tetragonal ScNi$_{15}$Ge$_{4}$ (space group P4/mmm) | r2SCAN | net magnetization 0.1 μB per atom
monoclinic Tl$_{2}$Fe(SeO$_{3}$)$_{2}$ (space group C2/m) | r²SCAN+U+rVV10 | net magnetization 0.0 μB per atom
tetragonal ScCo$_{4}$Si$_{2}$ (space group P4$_{2}$/mnm) | r2SCAN | net magnetization 0.8 μB per atom
triclinic KPuSn$_{2}$F$_{8}$ (space group P$\bar{1}$) | r²SCAN+U | net magnetization 0.4 μB per atom
tetragonal TlBa$_{2}$NpF$_{8}$ (space group I$\bar{4}$m2) | r2SCAN | net magnetization 0.0 μB per atom
tetragonal Ba$_{3}$IrO$_{7}$ (space group P4/mbm) | r2SCAN | net magnetization 0.1 μB per atom
orthorhombic Y$_{3}$MoO$_{7}$ (space group C222$_{1}$) | r²SCAN+U | net magnetization 0.1 μB per atom
tetragonal Np$_{2}$Pt$_{2}$In (space group P4/mbm) | r2SCAN | net magnetization 0.0 μB per atom
monoclinic UAt$_{4}$ (space group C2/m) | r²SCAN+rVV10 | net magnetization 0.0 μB per atom
monoclinic Rb$_{3}$Sr$_{2}$PtO$_{6}$ (space group C2/m) | r2SCAN | net magnetization 0.0 μB per atom
monoclinic Ce$_{8}$VS$_{17}$ (space group C2/m) | r2SCAN | net magnetization 0.1 μB per atom
orthorhombic Fr$_{2}$CoF$_{5}$ (space group Pmmm) | r²SCAN+U | net magnetization 0.0 μB per atom
V4P3 (space group C2/m) | r2SCAN | net magnetization 0.0 μB per atom
monoclinic BaCoP$_{2}$O$_{7}$ (space group P2$_{1}$/c) | r²SCAN+U | net magnetization 0.0 μB per atom
tetragonal ordered W$_{0.75}$Mo$_{0.25}$Cr (space group P4/mmm) | r2SCAN | net magnetization 0.0 μB per atom
KNiTiS3 (space group P21/m) | r2SCAN | net magnetization 0.0 μB per atom